Simulation summary

When the OsPRu (001) surface (space group Pnma, orthorhombic) is calculated with r²SCAN, the work function is 4.8 eV. When the CaCuN (101) surface (space group P4₂/mmc, tetragonal) is calculated with r²SCAN, the work function is 2.4 eV. We ran r²SCAN on the B₂C₂Y (001) surface (space group P4/mbm, tetragonal) and found that its work function is 3.3 eV. When the MoNiPd (110) surface (space group Pmmn, orthorhombic) (NM calculation) is calculated with r²SCAN, the work function is 4.9 eV. We ran r²SCAN on the Gd₂H₂KSe₂ (0001) surface (space group P6₃/mmc, hexagonal) and found that its work function is 1.6 eV. When the alpha′-CoFe (211) surface is calculated with r²SCAN, the work function is 4.2 eV. We ran r²SCAN on the Al₃Co (21-30) surface (space group P6₃/mmc, hexagonal) (NM calculation) and found that its work function is 4.4 eV. We ran r²SCAN on the (010) surface of ZrSb (space group Cmcm) and found that its work function is 4.0 eV. When the (312) surface of SrAu4Zn2 (space group I4/mmm) is calculated with r²SCAN, the work function is 3.9 eV. We ran GGA-PBEsol on the Ca₃OZn (210) surface (space group Pm-3m, cubic) and found that its work function is 2.9 eV. When the (01-11) surface of Ni2In2Al (space group P-3m1) (no spin) is calculated with GGA-PBEsol, the work function is 4.3 eV. When the (021) surface of Pd2CuB (space group Cmcm) is calculated with r²SCAN, the work function is 4.6 eV. We ran r²SCAN on the ZrSi2-type Ge₂Ti (111) surface and found that its work function is 4.5 eV. We ran r²SCAN on the (10-10) surface of Ca2ThO3 (space group P63/mmc) and found that its work function is 2.8 eV. When the (11-22) surface of LaNi2Ir3 (space group P6/mmm) (no spin) is calculated with GGA-PBEsol, the work function is 4.3 eV. We ran r²SCAN+rVV10 on the (0001) surface of Ho3Er3Ta4B20 (space group P6/mmm) and found that its work function is 3.5 eV. When the MgPd₈Sb₂ (012) surface (space group Immm, orthorhombic) is calculated with r²SCAN, the work function is 4.4 eV. When the (211) surface of Li4Ir7As6 (space group Im-3m) is calculated with r²SCAN, the work function is 4.5 eV. We ran r²SCAN on the Al₂GaTa (112) surface (space group I-4m2, tetragonal) and found that its work function is 4.3 eV. We ran r²SCAN on the FeSi-type AlPt (201) surface and found that its work function is 4.9 eV. We ran GGA-PBEsol on the ordered PtSn₀.₅Si₀.₅ (011) surface (space group P2₁/m, monoclinic) and found that its work function is 4.6 eV. When the FeGa (201) surface (space group P4/mmm, tetragonal) is calculated with r²SCAN, the work function is 4.2 eV. When the HfN₄W₂ (211) surface (space group Pnnm, orthorhombic) is calculated with r²SCAN, the work function is 4.2 eV. When the (11-21) surface of NiCuBi2 (space group P-3m1) (no spin) is calculated with r²SCAN, the work function is 4.3 eV.